Compound & Symmetry & System & Functional & Computed VBM–CBM gap [eV] \\
\hline
ordered Na$_{0.25}$Rb$_{0.75}$H & No. 47 & -0.5% uniaxial strain along [010] & HSE06@PBE & 3.31 \\
Al$_3$Ti$_2$C$_4$ & No. 194 & on the lattice of Hf2Al3C4 & r2SCAN+SOC & 0.00 \\
HfTi3O8 & Cm & +3.6% shear strain between [001] and [010] & DFT-PBEsol & 2.86 \\
Cd2SSe & P3m1 & - & GW (G0W0@PBE) & 1.55 \\
SnTiMg$_4$O$_8$ & No. 216 & - & GLLB-SC & 5.77 \\
PtSnSe$_4$ & No. 164 & - & WC & 0.00 \\
TiZrHf$_2$N$_4$ & No. 25 & -2% biaxial strain in the (001) plane & DFT-PBE & 0.00 \\
ScTaO4 & I41md & - & DFT-PBEsol & 3.10 \\